First-principles data

Compound & Symmetry & System & Method & Remark & Result \\
\hline
polar orthorhombic (Pca21) Hf0.5Zr0.5O2 with Lu on 6.25% of the cation sites and Ta on 6.25% of the cation sites & - & σ = 0, Hf14Zr14Lu2Ta2O64 SQS (one configuration), monodomain, direction 1 = longest axis, direction 3 = +P defined from the fluorite structure & DFT (LDA) & not checked against measurements & elastic constant C44 90 GPa; elastic constant C55 96 GPa; elastic constant C66 136 GPa \\
Br-covered Mo(110) (3.6 Br atoms per nm² on the terrace) & - & etch step *MoBr2 + *Br → MoBr3(g) (the Mo is an adatom, and takes Br from the terrace), A = 1.12 nm² per surface cell & rev-vdW-DF2//r2SCAN+rVV10 & not checked against measurements; a higher saddle may lie on the way; a lower path may exist; other bonds change too; the open-shell product is less sure & overall barrier (largest rise from any state to a later one, desorption included) 6.38 eV \\
monoclinic HfO2 & P21/c & interstitial Fe, charge +3, 3 unpaired electrons, no free-carrier scattering, 1e20 defects/cm³, axes a < b < c & HSE06 (partly with r2SCAN force constants) + T-matrix and Boltzmann transport & the same calculation in r2SCAN missed its lab check on dopants that give free carriers; the defect's scattering is probably a little low; leaves out scattering by the defect's spin or reorientation; the host's anharmonic force constants fit less well than usual & lattice thermal conductivity at 300 K (along a) 10.7 W/(m K); lattice thermal conductivity at 300 K (along b) 11.0 W/(m K); lattice thermal conductivity at 300 K (perpendicular to a and b) 9.19 W/(m K) \\
SiH3SiHSiH3* dissociation to SiH3SiH* and SiH3* on the Si termination of ZrSi2(021) (c < a < b setting) & - & - & RPBE//rev-vdW-DF2 & not checked against measurements; a bond is so stretched that an adsorbate may be little more than its pieces & reaction energy (each species adsorbed separately) -0.63 eV \\